Calculated properties

InGaZnO4 (space group R3m) doped with 3.1×10²¹ cm⁻³ Si on 25% of the In sites, periodically doped crystal, Ga and Zn segregated by layer, neutral dopants, cell held at the pristine r2SCAN size and shape, no spin-orbit interaction
functional: HSE06 on r2SCAN geometries
remark: this method missed its lab check
optical effective mass along c (undoped host with as many electrons in rigid bands): 1.05 m_e
optical effective mass perpendicular to c (undoped host with as many electrons in rigid bands): 0.532 m_e

InGaZnO4 (space group R3m) doped with 1.4×10²¹ cm⁻³ Hf on 11.1% of the In sites, ordered uncharged dopants of point symmetry m, crystal with separate gallium and zinc layers, r2SCAN-optimized lattice of the undoped material, spin-orbit effects ignored
functional: HSE06 on r2SCAN geometries
remark: this method missed its lab check; another form is close in energy, and other methods may prefer it
optical effective mass along c (undoped host with as many electrons in rigid bands): 0.534 m_e
optical effective mass perpendicular to c (undoped host with as many electrons in rigid bands): 0.424 m_e

heavily Te-doped Si3Ge (P-4m2) with 2.08% substitution on the Si sublattice (7.5×10²⁰ cm⁻³), ordered alloy, periodic array of neutral dopants, site beside 2 Si and 2 Ge, at the undoped r2SCAN lattice, site symmetry mm2, no spin-orbit coupling
functional: r²SCAN
remark: the same calculation in HSE06 missed its lab check; another form is close in energy, and other methods may prefer it
optical effective mass along c (undoped host with as many electrons in rigid bands): 0.491 m_e
optical effective mass perpendicular to c (undoped host with as many electrons in rigid bands): 0.447 m_e

rhombohedral (R3m) InGaZnO4 in which 6.25% of the Zn is replaced by Zr ([Zr] = 7.7×10²⁰ cm⁻³), periodically doped crystal, Ga and Zn segregated by layer, neutral dopants, cell held at the pristine r2SCAN size and shape, no spin-orbit interaction
functional: TASK on r2SCAN geometries
remark: the same calculation in HSE06 missed its lab check
optical effective mass along c (undoped host with as many electrons in rigid bands): 0.655 m_e
optical effective mass perpendicular to c (undoped host with as many electrons in rigid bands): 0.456 m_e

hexagonal ZnO (P63mc) with Nb substituting for 2.78% of the Zn atoms (1.2×10²¹ cm⁻³), periodic array of neutral dopants, at the undoped r2SCAN lattice, site symmetry m, no spin-orbit coupling
functional: TASK on r2SCAN geometries
remark: the same calculation in HSE06 missed its lab check; another form is close in energy, and other methods may prefer it
optical effective mass along c (undoped host with as many electrons in rigid bands): 0.447 m_e
optical effective mass perpendicular to c (undoped host with as many electrons in rigid bands): 0.467 m_e

P42/mnm phase of SnO2 in which niobium substitutes for 2.08% of the tin atoms (5.7×10²⁰ dopants per cm³), non-SOC calculation, ordered array of neutral impurities, host at its undoped r2SCAN lattice constants
functional: r²SCAN
remark: the same calculation in HSE06 missed its lab check; dopant states pin the Fermi level, so the carrier count is an estimate
optical effective mass along c (undoped host with as many electrons in rigid bands): 0.296 m_e
optical effective mass perpendicular to c (undoped host with as many electrons in rigid bands): 0.359 m_e

Si3Ge (P-4m2) with In on 4.17% of the Si sites (1.5×10²¹ cm⁻³), ordered alloy, periodic array of neutral dopants, site beside 2 Si and 2 Ge, at the undoped r2SCAN lattice, site symmetry mm2, no spin-orbit coupling
functional: HSE06 on r2SCAN geometries
remark: this method missed its lab check; another form is close in energy, and other methods may prefer it
optical effective mass along c (undoped host with as many holes in rigid bands): 0.374 m_e
optical effective mass perpendicular to c (undoped host with as many holes in rigid bands): 0.375 m_e

heavily As-doped Si3Ge (P-4m2) with 2.08% substitution on the Si sublattice (7.5×10²⁰ cm⁻³), ordered alloy, periodic array of neutral dopants, site beside 2 Si and 2 Ge, at the undoped r2SCAN lattice, site symmetry mm2, no spin-orbit coupling
functional: r²SCAN
remark: the same calculation in HSE06 missed its lab check; another form is close in energy, and other methods may prefer it
optical effective mass along c (undoped host with as many electrons in rigid bands): 0.426 m_e
optical effective mass perpendicular to c (undoped host with as many electrons in rigid bands): 0.453 m_e

4H-SiC (P63mc) at a substitutional P doping level of 3.8×10²⁰/cm³ (0.781% of C lattice sites), ordered neutral k-site dopants, 4 Si neighbors, undoped-host lattice (r2SCAN), site sym. 3m, w/o SOC
functional: LAK on r2SCAN geometries
remark: the same calculation in HSE06 missed its lab check; another form is close in energy, and other methods may prefer it
optical effective mass along c (undoped host with as many electrons in rigid bands): 0.460 m_e
optical effective mass perpendicular to c (undoped host with as many electrons in rigid bands): 0.405 m_e

2H-phase MoSe2 (P63/mmc) with 4.17% Ta-for-Mo substitution (dopant concentration 6.7×10²⁰ cm⁻³), bulk layered compound, periodic impurities in the neutral charge state, lattice vectors from r2SCAN+rVV10 before doping, SOC off
functional: LAK on r2SCAN+rVV10 geometries
remark: the same calculation in HSE06 missed its lab check
optical effective mass along c (undoped host with as many holes in rigid bands): 1.26 m_e
optical effective mass perpendicular to c (undoped host with as many holes in rigid bands): 0.896 m_e

rhombohedral (R3m) InGaZnO4 in which 6.25% of the Zn is replaced by Lu ([Lu] = 7.7×10²⁰ cm⁻³), periodically doped crystal, Ga and Zn segregated by layer, neutral dopants, cell held at the pristine r2SCAN size and shape, no spin-orbit interaction
functional: TASK on r2SCAN geometries
remark: the same calculation in HSE06 missed its lab check
optical effective mass along c (undoped host with as many electrons in rigid bands): 0.414 m_e
optical effective mass perpendicular to c (undoped host with as many electrons in rigid bands): 0.396 m_e

Hf-doped ZnO (P63mc, 2.08% of Zn sites substituted, 8.8×10²⁰ cm⁻³), non-SOC calculation, ordered array of neutral impurities, host at its undoped r2SCAN lattice constants
functional: r²SCAN
remark: the same calculation in HSE06 missed its lab check
optical effective mass along c (undoped host with as many electrons in rigid bands): 0.509 m_e
optical effective mass perpendicular to c (undoped host with as many electrons in rigid bands): 0.530 m_e

InGaZnO4 (space group R3m) doped with 3.1×10²¹ cm⁻³ Nb on 25% of the In sites, crystal with Ga and Zn in separate layers, periodic array of neutral dopants, at the undoped r2SCAN lattice, site symmetry 3m, no spin-orbit coupling
functional: r²SCAN
remark: the same calculation in HSE06 missed its lab check; another form is close in energy, and other methods may prefer it; dopant states pin the Fermi level, so the carrier count is an estimate
optical effective mass along c (undoped host with as many electrons in rigid bands): 0.485 m_e
optical effective mass perpendicular to c (undoped host with as many electrons in rigid bands): 0.438 m_e

2H-MoSe2 (P63/mmc) with Ta on 3.12% of the Mo sites (5.0×10²⁰ cm⁻³), bulk layered crystal, periodic array of neutral dopants, at the undoped r2SCAN+rVV10 lattice, no spin-orbit coupling
functional: TASK on r2SCAN+rVV10 geometries
remark: the same calculation in HSE06 missed its lab check
optical effective mass along c (undoped host with as many holes in rigid bands): 1.30 m_e
optical effective mass perpendicular to c (undoped host with as many holes in rigid bands): 0.833 m_e

InGaZnO4 (R3m) with Ti on 25% of the Zn sites (3.1×10²¹ cm⁻³), crystal with Ga and Zn in separate layers, periodic array of neutral dopants, at the undoped r2SCAN lattice, no spin-orbit coupling
functional: LAK on r2SCAN geometries
remark: the same calculation in HSE06 missed its lab check; dopant states pin the Fermi level, so the carrier count is an estimate
optical effective mass along c (undoped host with as many electrons in rigid bands): 0.944 m_e
optical effective mass perpendicular to c (undoped host with as many electrons in rigid bands): 0.519 m_e

Si3Ge (P-4m2) at a substitutional As doping level of 1.5×10²¹/cm³ (12.5% of Ge positions), non-SOC calculation, ordered alloy host at its undoped r2SCAN lattice constants, periodic neutral impurity array
functional: TASK on r2SCAN geometries
remark: the same calculation in HSE06 missed its lab check
optical effective mass along c (undoped host with as many electrons in rigid bands): 0.487 m_e
optical effective mass perpendicular to c (undoped host with as many electrons in rigid bands): 0.438 m_e